With GGA-PBE, we obtain for tetragonal ordered Ga₀.₈Al₀.₂P in I4̄m2, tetragonal an electron band mass of 0.36 m_0.
With DFT-LDA, we obtain for rhombohedral ordered Mg₀.₅Cd₀.₅SnO₃ in R3, rhombohedral a heat of formation of -2.12 eV per atom.
Calculations on orthorhombic Fe₃NiB₂ in Fmm2, orthorhombic with DFT-LDA (remark: doubtful: it includes the strain energy of another functional's geometry) yield a heat of formation of -0.32 eV per atom.
With EAM (force field), we obtain for the (112̄0) trigonal AuCu₂ surface in P3̄m1, trigonal (5.4 Å thick) a surface formation energy of 1.61 J/m2.
Calculations on the (11-20) surface of MgZn3O4 in R-3m (6.1 Å film) with GGA-PBE yield an ionization energy of 5.07 eV.
Calculations on a 2D slab of α-gold monoselenide (2-layer-thick film) with PBE+D3 yield a density of states N(E) averaged over approximately EF ± 0.2 eV of 0.173 states/eV per atom.
With rev-vdW-DF2, we obtain for monoclinic AsGaSe₂Te in Cm, monoclinic a theoretical bandgap of 0.00 eV.
With GGA-PBE, we obtain for the (101̄0) wurtzite aluminium phosphide surface (16.7 Å thick) a CBM depth below vacuum of 3.88 eV.
With revPBE, we obtain for the (100) monoclinic SnSi₂ surface in C2/m, monoclinic (film thickness: 6.2 Å, termination: H) a CBM depth below vacuum of 3.66 eV.
Calculations on the (11-20) surface of GaAlN2 in P3m1 (4.7 Å film) with GGA-PBEsol yield a theoretical smallest direct gap of 1.616 eV.
Calculations on CdI2-type manganese diiodide with WC (remark: not the ground state) yield a maximum site-projected spin moment of 4.478 μ_B. As measured, MnI2 (P-3m1) has an ordered moment of 4.6 μB (hexagonal, for Mn, neutron diffraction).
Calculations on the (100) surface of Ag3In in C2/m (15.1 Å film) with r²SCAN (remark: doubtful: it includes the strain energy of another functional's geometry) yield a surface formation energy of 0.72 J/m2.